Computed values

MnAl (space group Pm-3m, cubic), zirconium on the manganese site (Zr(Mn)), on 1 of 16 sublattice sites; DFT (r2SCAN); density of states within about 0.4 eV of the Fermi level 0.505 states/eV per atom; spin polarisation near the Fermi level -40.98 %; largest spin moment on one atom 3.505 μB
MgSc2Au4Al (space group R-3m), neutral Sc vacancy, 32-atom cell; DFT (r2SCAN); mean outward shift of the defect site's first shell of neighbours -0.057 Å; largest shift of a host atom 0.455 Å